Relaxed structures from a DFT study of S on C's site next to Si on C's site in SiC (P63mc); 4H polytype

They can include metastable forms, forms that only their symmetry keeps from distorting, and reference structures, such as a clean host or a free molecule. Many lattices were held, and may come from another functional. Learned potentials proposed many of the starting structures, and made any amorphous part.

A supercell with the defect (46 C, 1 S and 49 Si atoms), relaxed in r2SCAN:
96
Lattice="9.2337 5.3311 0 -9.2337 5.3311 0 0 5.3311 10.0772" pbc="T T T"
Si 1.542 2.67 0.005
Si -6.122 5.32 0.005
Si -3.029 5.323 0.035
Si -0.041 5.331 0.032
Si 3.014 5.317 0.034
Si -4.651 7.952 0.025
Si -1.526 7.981 0.021
Si 1.556 7.976 0.007
Si 4.602 8.007 0.023
Si 5.926 5.193 0.065
Si 0.221 10.542 0.096
Si -1.534 3.248 0.213
C 1.532 2.663 1.893
C -6.165 5.334 1.882
C 3.068 5.323 1.909
C 6.134 5.315 1.901
C -3.116 5.361 1.922
C 0.046 5.366 1.907
C -4.645 7.996 1.896
C -1.522 7.997 1.892
C 1.55 8 1.895
C 4.618 7.991 1.892
C 0.027 10.646 1.921
C -1.541 2.628 1.952
Si -1.518 4.461 2.408
Si 0.004 1.77 2.531
Si -4.64 4.441 2.493
Si 1.542 4.445 2.53
Si 4.591 4.43 2.533
Si -6.163 7.097 2.53
Si -3.092 7.137 2.491
Si 0.023 7.112 2.531
Si 3.076 7.097 2.525
Si 6.154 7.102 2.528
Si -1.535 9.774 2.512
Si 1.564 9.759 2.541
C -1.491 4.432 4.331
C 1.557 4.429 4.414
C -6.155 7.1 4.421
C 0.007 7.116 4.419
C 3.079 7.099 4.415
C 6.153 7.106 4.418
C -3.072 7.162 4.359
C 4.579 9.746 4.359
C -4.615 9.773 4.419
C -1.533 9.796 4.395
C 1.546 9.768 4.423
C 0.013 12.436 4.417
Si -3.068 5.33 4.744
Si 0.019 5.323 4.992
Si 3.083 5.328 5.039
Si -7.69 7.992 5.045
Si -4.621 7.998 5.033
Si -1.53 8.028 5
Si 1.55 7.995 5.04
Si 4.616 7.988 5.038
Si 7.701 8.006 5.012
Si -3.076 10.666 5.038
Si 0.008 10.669 5.034
Si 3.078 10.66 5.043
C 0.107 5.322 6.895
C 4.583 7.931 6.932
C 1.554 7.998 6.924
C -4.654 8.058 6.923
C -1.491 8.101 6.892
Si 6.124 10.644 6.898
C -6.146 10.66 6.923
C -3.071 10.658 6.924
C 0.006 10.669 6.915
C 3.007 10.661 6.934
C -1.499 13.273 6.915
C 1.54 13.331 6.933
Si -1.313 6.357 7.381
Si 1.597 6.229 7.548
Si 0.045 8.93 7.549
Si 6.16 8.633 7.642
Si -6.177 8.917 7.56
Si -3.088 8.892 7.557
Si 3.08 8.885 7.571
Si -4.623 11.512 7.566
Si -1.519 11.525 7.551
Si 1.5 11.559 7.569
Si 4.399 11.678 7.646
Si 0.006 14.21 7.553
C 1.576 6.222 9.449
C -3.138 8.891 9.427
C 0.067 8.911 9.419
C -1.536 11.58 9.433
S -1.524 6.301 9.526
C 6.133 8.801 9.514
C -6.161 8.887 9.456
C 3.076 8.883 9.462
C -4.607 11.535 9.458
C 1.515 11.557 9.459
C 4.53 11.564 9.515
C 0.012 14.197 9.453

A supercell with the defect (46 C, 1 S and 49 Si atoms), relaxed in HSE06:
96
Lattice="9.2337 5.3311 0 -9.2337 5.3311 0 0 5.3311 10.0772" pbc="T T T"
Si 1.542 2.67 0.005
Si -6.122 5.32 0.003
Si -3.032 5.325 0.035
Si -0.038 5.333 0.031
Si 3.013 5.317 0.035
Si -4.652 7.951 0.025
Si -1.525 7.98 0.021
Si 1.557 7.976 0.006
Si 4.602 8.008 0.023
Si 5.925 5.192 0.063
Si 0.222 10.541 0.095
Si -1.534 3.252 0.215
C 1.533 2.663 1.894
C -6.166 5.333 1.881
C 3.069 5.323 1.909
C 6.134 5.314 1.901
C -3.115 5.361 1.923
C 0.046 5.365 1.907
C -4.645 7.996 1.896
C -1.522 7.997 1.893
C 1.55 8 1.895
C 4.617 7.991 1.892
C 0.027 10.646 1.922
C -1.541 2.629 1.952
Si -1.517 4.461 2.411
Si 0.004 1.77 2.531
Si -4.64 4.44 2.492
Si 1.542 4.444 2.53
Si 4.592 4.429 2.534
Si -6.163 7.097 2.53
Si -3.092 7.138 2.491
Si 0.023 7.111 2.531
Si 3.076 7.097 2.525
Si 6.153 7.102 2.527
Si -1.536 9.775 2.511
Si 1.564 9.759 2.541
C -1.491 4.432 4.332
C 1.557 4.429 4.415
C -6.155 7.099 4.421
C 0.007 7.116 4.42
C 3.079 7.099 4.415
C 6.153 7.106 4.418
C -3.072 7.162 4.359
C 4.579 9.746 4.358
C -4.615 9.772 4.419
C -1.533 9.796 4.395
C 1.546 9.768 4.423
C 0.013 12.436 4.417
Si -3.069 5.33 4.74
Si 0.019 5.323 4.992
Si 3.083 5.328 5.038
Si -7.69 7.992 5.044
Si -4.621 7.997 5.033
Si -1.53 8.028 5
Si 1.551 7.995 5.04
Si 4.616 7.988 5.037
Si 7.7 8.006 5.012
Si -3.076 10.666 5.038
Si 0.008 10.669 5.033
Si 3.079 10.66 5.043
C 0.108 5.322 6.896
C 4.583 7.931 6.932
C 1.554 7.998 6.925
C -4.655 8.059 6.923
C -1.491 8.102 6.893
Si 6.122 10.644 6.897
C -6.146 10.66 6.922
C -3.071 10.658 6.924
C 0.006 10.669 6.914
C 3.006 10.661 6.934
C -1.499 13.272 6.915
C 1.54 13.331 6.933
Si -1.312 6.358 7.38
Si 1.597 6.23 7.548
Si 0.046 8.93 7.55
Si 6.16 8.629 7.643
Si -6.178 8.917 7.56
Si -3.088 8.892 7.557
Si 3.08 8.885 7.571
Si -4.622 11.512 7.565
Si -1.519 11.524 7.551
Si 1.499 11.56 7.568
Si 4.396 11.68 7.648
Si 0.005 14.21 7.553
C 1.576 6.222 9.448
C -3.138 8.892 9.428
C 0.067 8.912 9.42
C -1.536 11.579 9.433
S -1.524 6.299 9.527
C 6.133 8.8 9.514
C -6.161 8.887 9.455
C 3.076 8.884 9.463
C -4.607 11.536 9.457
C 1.516 11.558 9.459
C 4.53 11.564 9.516
C 0.013 14.196 9.452

A supercell with the defect (46 C, 1 S and 49 Si atoms), relaxed in PBEsol:
96
Lattice="9.2337 5.3311 0 -9.2337 5.3311 0 0 5.3311 10.0772" pbc="T T T"
Si 1.546 2.676 0.009
Si -6.137 5.318 0.01
Si 3.028 5.318 0.044
Si -3.071 5.35 0.017
Si 0.002 5.356 0.013
Si -4.656 7.966 0.033
Si -1.526 7.977 0.026
Si 1.561 7.993 0.011
Si 4.601 8.015 0.027
Si -1.526 3.053 0.135
Si 5.858 5.148 0.096
Si 0.267 10.519 0.12
C -1.541 2.666 1.929
C 1.534 2.665 1.894
C -6.164 5.339 1.884
C -3.089 5.346 1.904
C 3.06 5.33 1.914
C 6.141 5.327 1.914
C 0.021 5.352 1.889
C -4.645 7.991 1.901
C -1.522 8.001 1.896
C 1.544 7.997 1.897
C 4.616 7.994 1.894
C 0.018 10.657 1.933
Si 0.003 1.774 2.528
Si -4.636 4.443 2.485
Si 1.54 4.447 2.523
Si 4.591 4.434 2.52
Si -1.517 4.463 2.469
Si -6.161 7.096 2.536
Si -3.089 7.134 2.485
Si 0.018 7.109 2.529
Si 3.073 7.097 2.526
Si 6.154 7.107 2.528
Si -1.535 9.785 2.512
Si 1.562 9.762 2.531
C -1.49 4.429 4.352
C 1.556 4.43 4.409
C -6.156 7.101 4.424
C 0.007 7.111 4.419
C 3.081 7.103 4.416
C 6.157 7.11 4.416
C -3.072 7.161 4.357
C 4.581 9.749 4.354
C -4.614 9.773 4.413
C -1.531 9.794 4.397
C 1.548 9.768 4.419
C 0.011 12.44 4.414
Si -3.075 5.335 4.749
Si 0.027 5.325 4.999
Si 3.086 5.33 5.032
Si -7.69 7.995 5.043
Si -4.62 8.001 5.029
Si -1.53 8.027 4.996
Si 1.551 7.997 5.037
Si 4.617 7.992 5.036
Si 7.701 7.997 5.022
Si -3.077 10.666 5.033
Si 0.01 10.669 5.028
Si 3.079 10.661 5.04
C 0.112 5.319 6.898
C 4.58 7.934 6.929
C 1.55 8.002 6.925
C -4.651 8.066 6.922
C -1.493 8.11 6.894
Si 6.121 10.641 6.911
C -6.148 10.663 6.917
C -3.073 10.663 6.924
C 0.009 10.673 6.913
C 3.008 10.662 6.931
C -1.496 13.268 6.917
C 1.54 13.334 6.931
Si -1.306 6.363 7.374
Si 0.046 8.935 7.548
Si 1.598 6.235 7.55
Si 6.161 8.619 7.648
Si -6.178 8.922 7.558
Si -3.087 8.897 7.555
Si 3.08 8.889 7.571
Si -4.628 11.515 7.561
Si -1.519 11.519 7.555
Si 1.503 11.565 7.564
Si 0.004 14.209 7.555
Si 4.391 11.691 7.652
C 1.579 6.238 9.444
C -3.114 8.906 9.444
C 0.051 8.927 9.436
C -1.536 11.556 9.449
C 0.004 14.191 9.448
S -1.534 6.261 9.528
C 6.14 8.784 9.512
C -6.156 8.891 9.45
C 3.074 8.889 9.459
C -4.622 11.542 9.456
C 1.528 11.566 9.455
C 4.528 11.581 9.515

A supercell with the defect (46 C, 1 S and 49 Si atoms), relaxed in RPBE:
96
Lattice="9.2337 5.3311 0 -9.2337 5.3311 0 0 5.3311 10.0772" pbc="T T T"
Si 1.546 2.673 0.008
Si -6.132 5.319 0.008
Si -3.057 5.339 0.023
Si -0.013 5.345 0.02
Si 3.022 5.317 0.04
Si -4.654 7.961 0.029
Si -1.525 7.977 0.024
Si 1.558 7.989 0.009
Si 4.6 8.013 0.026
Si 5.889 5.168 0.08
Si 0.249 10.528 0.111
Si -1.529 3.139 0.17
C -1.542 2.649 1.943
C 1.533 2.664 1.895
C -6.164 5.337 1.883
C 3.064 5.327 1.912
C 6.139 5.322 1.908
C -3.099 5.35 1.912
C 0.031 5.356 1.895
C -4.645 7.992 1.899
C -1.522 7.999 1.895
C 1.546 7.998 1.896
C 4.617 7.992 1.894
C 0.021 10.653 1.93
Si -1.517 4.461 2.447
Si 0.004 1.771 2.531
Si -4.638 4.442 2.488
Si 1.541 4.446 2.526
Si 4.592 4.432 2.524
Si -6.162 7.096 2.534
Si -3.09 7.134 2.487
Si 0.02 7.109 2.53
Si 3.074 7.096 2.526
Si 6.153 7.102 2.53
Si -1.535 9.782 2.512
Si 1.563 9.761 2.533
C -1.49 4.43 4.344
C 1.556 4.43 4.412
C -6.155 7.1 4.423
C 0.007 7.113 4.419
C 3.08 7.101 4.415
C 6.154 7.108 4.418
C -3.072 7.162 4.358
C 4.58 9.747 4.357
C -4.614 9.773 4.414
C -1.532 9.795 4.396
C 1.547 9.768 4.42
C 0.012 12.438 4.416
Si -3.072 5.333 4.746
Si 0.023 5.324 4.997
Si 3.085 5.329 5.034
Si -7.69 7.994 5.044
Si -4.62 7.999 5.029
Si -1.53 8.027 4.998
Si 1.551 7.996 5.037
Si 4.617 7.991 5.037
Si 7.7 8 5.017
Si -3.077 10.665 5.035
Si 0.01 10.669 5.03
Si 3.079 10.661 5.041
C 0.11 5.319 6.898
C 4.58 7.933 6.93
C 1.552 8 6.923
C -4.651 8.063 6.92
C -1.493 8.108 6.894
Si 6.121 10.642 6.906
C -6.147 10.662 6.919
C -3.072 10.661 6.924
C 0.008 10.671 6.913
C 3.008 10.661 6.932
C -1.497 13.27 6.915
C 1.54 13.333 6.932
Si -1.31 6.36 7.379
Si 1.598 6.233 7.55
Si 0.047 8.932 7.548
Si 6.161 8.623 7.646
Si -6.178 8.92 7.559
Si -3.088 8.894 7.555
Si 3.08 8.888 7.571
Si -4.625 11.514 7.563
Si -1.519 11.521 7.553
Si 1.502 11.564 7.566
Si 4.394 11.687 7.65
Si 0.004 14.209 7.555
C 1.577 6.233 9.445
C -3.128 8.9 9.436
C 0.061 8.92 9.427
C -1.536 11.564 9.443
C 0.005 14.193 9.449
S -1.53 6.289 9.532
C 6.139 8.791 9.512
C -6.159 8.89 9.452
C 3.075 8.887 9.46
C -4.615 11.54 9.456
C 1.523 11.564 9.457
C 4.529 11.575 9.515
